{"formula": "Rb₂LiCuMg₂Te₃Se", "sg": "P1", "xc": "HSE06 hybrid DFT", "calculated VBM–CBM gap [eV]": 2.82}